Computed values

electron-attachment-induced cleavage of vapor-phase SbFCl2 into neutral SbFCl and the atomic chlorine anion by CCSD(T)//ωB97X-D3(BJ) (remark: not checked against measurements) -> thermodynamic threshold energy at 0 K -0.04 eV
low-cristobalite SiO2(101) carrying 4.9 single silanol (≡Si–OH) sites per nm², etch step (*O)SnF3 + HF(g) + H2O(g) → *OH + H2O(g) + SnF4(g) (HF breaking the last Sn-O back bond, with H2O as the proton's relay; once the site has reacted with 2 HF; Sn in place of the reacting Si atom; the site also has a dative bond to *OH), A_cell = 1.63 nm² by RPBE//r2SCAN+rVV10 (remark: r2SCAN+rVV10 missed its lab check on barriers; a barrierless path may exist; a higher saddle may lie on the way; a lower adsorbed state, with the proton already passed, may exist; a proton is already shared or passed in the adsorbed state; the saddle covers only a later part of the step) -> energy barrier from the adsorbed reactants to the transition state 1.16 eV
the aqueous cleavage of the Al-N bond of [Al(OH)3-NH2]⁻ (a cluster model of AlN in an alkali) by F⁻, 3 further explicit waters, etchant at 1 mol/L, a path on which the metal first binds the new group by PBE0-D3(BJ)/SMD//B3LYP-D4 (remark: this method missed its lab check; continuum solvation is poor at so high a charge; includes the metal's uptake of water; the metal may hold too few waters) -> ΔG_RC relative to isolated reactants (T = 25 °C) -8.3 kJ/mol, ΔG_TS1 relative to the sum of the isolated reactants (Al–F bond making, T = 25 °C) 39.5 kJ/mol, relative Gibbs energy ΔG of the intermediate (bond uncleaved, incoming non-water group bound to the metal, 25 °C, separated reactants as zero) -5.1 kJ/mol, Gibbs energy at 25 °C of the second transition state, where the aluminum–nitrogen bond breaks, referenced to infinitely separated reactants 6.3 kJ/mol, ΔG_PC relative to isolated reactants (T = 25 °C) -11.4 kJ/mol
gas-phase PtF6···AlH(CH3)2 adduct formed prior to ligand exchange to PtHF5 and Al(CH3)2F, triplet state by PW6B95-D3(BJ)//ωB97X-D3(BJ) (remark: not checked against measurements; strong spin-orbit coupling is left out) -> relative enthalpy at 298 K (vs. separated reactants) -506.3 kJ/mol
the gas-phase dissociative ionization e⁻ + In(O)Me → InO + CH3⁺ + 2 e⁻ by PBE0-D3(BJ)//ωB97X-D3(BJ) (remark: not checked against measurements) -> thermodynamic threshold energy at 0 K 12.13 eV
Cu(111) (clean surface), reaction Hf(NMe2)4 → Hf(NMe2)3* + NMe2* (Hf(NMe2)4 = tetrakis(dimethylamido)hafnium) at a full inhibitor layer of trichloro(propyl)silane (bound by Si(nPr)Cl3 → SiC3H7Cl2* + Cl*; 2.0 per nm²), 1.48 nm² supercell, gas pressure 10 Pa by transition-state theory on rev-vdW-DF2//r2SCAN+rVV10 (remark: not checked against measurements; the inhibitors move aside, over an unknown barrier; the product can fall back, so it assumes a further step that takes 1 s; with estimated vibrations) -> log10 of the net turnover frequency in s⁻¹ at 150 °C, neglecting competing reactions -15.2, log10 of the net turnover frequency in s⁻¹ at 250 °C, neglecting competing reactions -15.8, log10 of the net turnover frequency in s⁻¹ at 350 °C, neglecting competing reactions -16.2
β-Si3N4(0001) with 6.0 NH2 and 6.0 NH per nm², reaction N-H* + Ta(NtBu)(NEt2)3 → N-Ta(NtBu)(NEt2)2* + HNEt2 (first ligand exchange), 1.50 nm² cell by ωB97M-V//r2SCAN+rVV10 (remark: not checked against measurements) -> adsorption energy before reaction, E(adsorbed) − E(separated) -1.13 eV, E(separated products) − E(separated reactants) -0.72 eV, E(separated products, best site found) − E(separated reactants) -0.86 eV, pre-desorption reaction energy, from separated reactants to adsorbed products -0.41 eV
Ru (P6_3/mmc), cleavage through a sheet of interstitial O in the (0001) plane, O at the cleaved surface after relaxation, O areal density 3.95 nm⁻², i.e. 1 per 4 in-plane primitive cells, uncharged cell, interlayer spacing 2.13 Å at the cut by r2SCAN meta-GGA -> QTAIM atomic charge q(O) -0.92 e, minimum O-Ru distance 2.002 Å, z(O) − z(topmost host atom) 1.12 Å
GaAs (F-43m), C on Ga's site at the As core of the 30° Shockley partial, Burgers vector 1/6⟨112⟩, line along ⟨110⟩, glide plane (111), core structure: glide set, with its core atoms paired along the line, one defect per 16.0 Å of line by dielectric-dependent r2SCAN hybrid on r2SCAN geometries (remark: the same calculation in r2SCAN missed its lab check in Si) -> defect–dislocation binding energy at midgap E_F, q = 0 at the core and q = +1 in the bulk, positive for attraction 0.61 eV
Ti at the Σ11 (113)[1-10] symmetric tilt grain boundary of fcc Rh, Rh-site substitution, d = 1.3 Å from the GB plane, GB area per solute 0.84 nm² by r2SCAN meta-GGA (remark: this method missed its lab check) -> solute binding energy relative to a substitutional site in bulk Rh, negative if bound -0.05 eV
InGaZnO4 quenched into the amorphous state at 270 K ps⁻¹, O atom (bonded to 2 In and 1 Ga; 2.64 Å from the defect) at an O vacancy (charge 0; the missing O was bonded to 2 In, 1 Ga and 1 Zn; nearest metals Ga at 1.6 Å, In at 1.9 Å, Zn at 2.0 Å, In at 2.3 Å and In at 3.6 Å) by HSE06 on r2SCAN geometries (remark: such values missed their lab check; a learned potential made the glass) -> ¹⁷O quadrupolar coupling constant C_Q 6.61 MHz
VSi2 (P6_222), (10-10)-oriented surface, outer planes as cut: V/Si2/Si/V2 at depths of 0.0/0.6/1.3/2.0 Å by RPBE//rev-vdW-DF2 (remark: not checked against measurements) -> work function 3.68 eV [measured: VSi2 (P6222): work function 3.2 eV (298 K)]
additional antimony atom in the amorphous TaN matrix, geometry-optimized from the largest cavities, site average by r2SCAN meta-GGA (remark: this method missed its lab check; a learned potential made the glass; single hops understate the barrier to diffusion) -> lowest barrier for a single hop 3.37 eV, E_sol at the saddle point of the easiest hop, referenced to bulk Sb 5.24 eV
alpha-Ti (P6_3/mmc), defect pair of a substitutional Zn impurity and a lattice vacancy, in the lowest-lying minimum on its diffusion path by DFT (PBEsol) -> on-site magnetic moment of the solute 0.0 Bohr magnetons, defect-induced magnetic moment change ΔM 0.0 Bohr magnetons
wurtzite Al0.67Sc0.33N(0001) thin-film capacitor with its top and bottom Pt(111) electrodes shorted together, 8 cation planes thick, ordered alloy with zigzag chains of the rarer cation, fcc Pt strained to fit the film, abrupt single-domain model, with 1/3 N removed for each outermost cation at its top interface, at the bottom electrode by r2SCAN+rVV10 (remark: this method missed its lab check; includes any change in the interface's bonding) -> ΔΦ_B for electrons (P away from electrode − P toward electrode) -0.58 eV, electron barrier change ΔΦ_n upon switching, scaled to the thick-film limit (polarization away from the electrode minus toward it) -0.60 eV, λ_eff of the electrode/film interface -0.025 Å
the gas-phase reaction AuMe(OH2) → AuMe + H2O by a collision-limit estimate on r2SCAN-D4//PBE0-D3(BJ) (remark: not checked against measurements) -> upper-bound log10 k(p→∞) at 200 °C, with k in s⁻¹ 8.2, upper-bound log10 k(p→∞) at 300 °C, with k in s⁻¹ 9.5, upper-bound log10 k(p→∞) at 400 °C, with k in s⁻¹ 10.4
Ta–ligand bond scission (Ta((CH3)3CN)(NH)* → Ta(NH)* + (CH3)3CN*) on the N termination of ε-TaN(10-11) by harmonic transition-state theory on RPBE//rev-vdW-DF2 (remark: the saddle has no imaginary mode on a rigid slab) -> base-10 logarithm of the forward reaction rate constant in s⁻¹ at 200 °C -3.4, base-10 logarithm of the forward reaction rate constant in s⁻¹ at 300 °C -0.7, base-10 logarithm of the forward reaction rate constant in s⁻¹ at 400 °C 1.2, log10 of the reverse rate coefficient in s⁻¹ per surface site at 300 °C, for unit coverages of the reacting species 1.1
amorphous HfO2 with 6.7 OH per nm², reaction butanal → butanal* (bound by its C and its O), 1.19 nm² cell by r2SCAN+rVV10 (remark: one patch of a glass that a learned potential made) -> d_TS(C–O) of the bond formed in the reaction 1.84 Å, d_TS(O–Hf) of the bond formed in the reaction 2.17 Å, lower limit on the imaginary-mode wavenumber at the TS 189 cm^-1
W substituting for one Si atom in the top layer of the Co/Si-terminated CoSi(100) surface by RPBE on rescaled rev-vdW-DF2 geometries (remark: the same calculation in rev-vdW-DF2 missed its lab check on pure metals) -> segregation energy relative to the equivalent site 4.4 Å below the surface (negative if this site is favored) 0.14 eV
clean RuAl(110), O atom (bonded to C and Si, and to Ru of the surface) of intact adsorbed SiMe3(OMe), θ = 1.00 nm⁻² by PBEsol ΔSCF on r2SCAN+rVV10 geometries (remark: its lab check passed, but had no case like this; at best metastable, as a reacted form is lower) -> BE(O 1s) relative to the Fermi edge with single-line experimental calibration 532.72 eV
GaF3(01-12) at its fivefold site, reaction Ga* + F* + H(Me2amd)(g) → Ga(Me2amd)* + HF(g) (Me2amd = N,N'-dimethylacetamidinate) at a top Ga atom (originally bonded to 5 F), 2.01 nm² cell by rev-vdW-DF2//r2SCAN+rVV10 (remark: not checked against measurements) -> ΔE_uptake of the ligand -1.42 eV
bare AlN(10-10), recoil ejection of N from the surface, kick along the outward normal to the N atom, which has 4 N-Al bonds to the surface and lies 0.84 Å below the highest atom, 0.93 nm² cell at 0 K, one trajectory after a recoil of 12.51 eV by r2SCAN molecular dynamics -> height gained by the nitrogen atom after 4.18 fs 0.54 Å, height gained by the nitrogen atom after 8.67 fs 1.07 Å, height gained by the nitrogen atom after 12.77 fs 1.52 Å, height gained by the nitrogen atom after 18.54 fs 2.04 Å, height gained by the nitrogen atom after 25.34 fs 2.58 Å, height gained by the nitrogen atom after 32.28 fs 3.01 Å
the reaction CH3N(CH)CH3* → CH3N(C)CH3* + H* on Co(0001) by rev-vdW-DF2 (remark: not checked against measurements) -> reaction energy relative to isolated adsorbed species, without coadsorbate interactions -0.71 eV
amorphous InGaO_x (In/Ga = 2/1), O atom (bonded to 2 In and 2 Ga; 3.53 Å from the defect) at interstitial H (charge +1; as a hydroxyl; nearest metals Ga at 2.5 Å, Ga at 2.6 Å, Ga at 2.6 Å, In at 2.8 Å and In at 2.9 Å) by LAK on r2SCAN geometries (remark: such values missed their lab check; a learned potential made the glass) -> ¹⁷O quadrupolar coupling constant C_Q 2.33 MHz